{"compound": "N2 adsorbed on the clean Rh(111) surface", "system": "adsorbed as the whole molecule, 1.01 per square nanometre", "method": "RPBE", "remark": "the same calculation in r2SCAN+rVV10 missed its lab check", "electronic adsorption energy ΔE_ads, exothermic negative [eV]": -0.25}
{"compound": "wurtzite AlN with Si on 8.33% of the cation sites and C on 8.33% of the anion sites", "system": "zero pressure, one Al44Si4C4N44 SQS", "method": "r2SCAN+rVV10", "density [g/cc]": 3.274, "effective polar phonon frequency for E ⊥ c [cm⁻¹]": 683, "ω_eff,∥ of the polar phonons (∥ c) [cm⁻¹]": 620}
{"compound": "reaction HI* + O* → OH* + I* on Al-terminated θ-CuAl2(001)", "method": "harmonic transition-state theory on rev-vdW-DF2", "remark": "this method missed its lab check on barriers; a lower minimum than the products' lies just after the saddle", "log10 of the reverse rate constant in s⁻¹ at 300 °C, per site at unit coverages": 5.8}
{"compound": "amorphous multicomponent oxide with In, Ga and Zn cations in a mole ratio of 3:1:2", "system": "O atom (bonded to 3 In and 1 Zn at 2.01 to 2.28 Å), undefected host, quenched structure no. 4", "method": "DFT (r2SCAN)", "remark": "such values missed their lab check; a learned potential made the glass", "¹⁷O QCC (C_Q) [MHz]": -2.80, "η_Q": 0.29}